First-principles data

amorphous HfO2 with 6.7 OH per nm², reaction CH3S* + H* → MeSH at a full inhibitor layer of methanethiol (bound by MeSH + OH* → CH3S* + H2O; 3.3 per nm²), 1.19 nm² cell
functional: transition-state theory on ωB97M-V//r2SCAN+rVV10
remark: r2SCAN+rVV10 missed its lab check on layers' densities and losses; one patch of a glass that a learned potential made; with estimated vibrations
Arrhenius activation energy for desorption of the gaseous product at 250 °C: 1.29 eV
log10 k_des (k_des in s⁻¹) for the gaseous product at 250 °C: 4.6

SiO₂(101) surface (α-cristobalite) bearing 4.9 OH/nm² as single silanols, reaction O-HfBr3* + H2O + H2O → O-HfBr2(OH)* + HBr + H2O (co-reactant's ligand exchange; following O-H* + HfBr4 → O-HfBr3* + HBr; the grafted Hf is bonded to one O and one OH of the surface), surface supercell of 1.63 nm²
functional: HSE06-D3(BJ)//r2SCAN+rVV10
remark: not checked against measurements
energy of co-adsorbing both molecules ahead of reaction (negative when bound): -1.75 eV
reaction energy ΔE, separated reactants → separated products: 0.32 eV

gas-phase ion-pair formation e⁻ + CuCl(SMe2) → CuCl⁻ + Me2S⁺ + e⁻
functional: B2GP-PLYP-D3(BJ)//ωB97X-D3(BJ)
remark: not checked against measurements
minimum energy thermochemically required for the reaction at 0 K: 9.08 eV

monoclinic ZrO₂, Rh at the Zr position
functional: HSE06
d_NN(Rh–O) at q = +3: 1.81 Å
distance of the Rh atom from the lattice site, charge +3: 0.43 Å
d_NN(Rh–O) at q = +1: 1.82 Å
distance of the Rh atom from the lattice site, charge +1: 0.31 Å
d_NN(Rh–O) at q = 0: 1.91 Å
distance of the Rh atom from the lattice site, charge 0: 0.25 Å

substitutional iridium on an tantalum site in a-Ta₃₉Al₁₄N₄₇, sample mean, one value per site
functional: RPBE on r2SCAN geometries
remark: not checked against measurements; a learned potential made the glass; some hops don't start from their lowest state; sites were chosen for an easy hop of the host's atom
vacancy binding energy, E_b, with a neighbouring Ta vacancy (positive if attractive): -0.46 eV
ΔE‡ for the hop into a neighboring Ta vacancy: 1.33 eV
activation energy offset from tantalum self-diffusion by vacancy hopping (migration energy difference minus vacancy binding energy): -0.06 eV

SiGe (F4̄3m), PKA on the Ge sublattice, coordination 4 Si, 144-atom box, 0 K, recoil angle ≈3° to [111] and 68° to a PKA-to-neighbor bond vector, impact parameter b = 2.1 Å for Si 4.1 Å ahead
functional: r2SCAN molecular dynamics
remark: not checked against measurements
E_d (any lasting lattice damage): 12.5 eV
TDE for Frenkel pair production (PKA or any other atom): 12.5 eV

SiBr2I adsorbed on Si-terminated tetragonal MoSi2(112)
functional: rev-vdW-DF2
net adsorbate charge (Bader partitioning of the electron density): -0.29 e
adsorption-induced work function shift Δφ for a surface area of 1.24 nm² per adsorbate: 0.37 eV
highest harmonic wavenumber of the adsorbate: 424 1/cm

isolated O adatom on Pd(111)
functional: r2SCAN+rVV10
remark: this method missed its lab check on barriers; the slab's magnetism may be an artefact
activation energy for adatom hopping along the easiest direction: 0.543 eV

Ge-I, substitutional As, 1×10²⁰ cm⁻³ of defects in the +1 charge state, neglecting phonon-carrier scattering
functional: PBEsol (partly with r2SCAN force constants) + T-matrix and Boltzmann transport
remark: the same calculation in r2SCAN missed its lab check on dopants that give free carriers; the host's gap nearly or wholly closes in this functional
lattice thermal conductivity κ_L at 300 K in the mass-only approximation for defect scattering: 49.9 W m-1 K-1
lattice thermal conductivity at 300 K with defect scattering from force-constant changes only: 48.0 W m-1 K-1

amorphous In-Ga-Zn oxide (In:Ga:Zn = 4:1:1), O atom (bonded to 2 In, 1 Ga and 1 Zn; 3.49 Å from the defect) at an O vacancy (charge +2; the missing O was bonded to 3 In and 1 Zn; nearest metals In at 2.3 Å, In at 2.4 Å, In at 2.4 Å, Zn at 2.7 Å and Ga at 3.6 Å)
functional: r2SCAN
remark: such values missed their lab check; a learned potential made the glass; includes a lasting rearrangement of the glass
¹⁷O NMR quadrupolar coupling parameter C_Q: -1.29 MHz
electric field gradient asymmetry parameter: 0.89

amorphous Si3N4 with 4.3 NH2 and 4.3 NH per nm², reaction N-H* + MoCl5 → N-MoCl4* + HCl at a full inhibitor layer of benzoic acid (bound by PhCOOH + NH2* → C7H5O2* + NH3; 4.3 per nm²), less one molecule per cell,, 1.16 nm² cell, gas at 10 Pa
functional: transition-state theory on rev-vdW-DF2//r2SCAN+rVV10
remark: not checked against measurements; its edge-sharing tetrahedra may be unusually reactive; one patch of a glass that a learned potential made; the slab has a lower form; with estimated vibrations
activation energy for reaction out of the adsorbed state from the Arrhenius equation at 400 °C: 2.04 eV
log10 of the forward rate constant from the adsorbed state (s⁻¹) at 400 °C: -4.6
base-10 logarithm of the reverse rate coefficient in s⁻¹ at 400 °C: 9.0
log10 of the reaction probability at 400 °C: -17.6

covellite CuS (P6₃/mmc), geometry optimized at the r²SCAN level
functional: PBEsol + Boltzmann transport with a constant mean free path
remark: the same calculation in r2SCAN missed its lab check; so anisotropic that a polycrystal's value can lie far from the mean
apparent Hall density at T = 295 K based on the magnitude of the average R_H: 1.30 ×10²² cm⁻³
Hall mobility per nm of mean free path at 295 K: 2.19 cm² V⁻¹ s⁻¹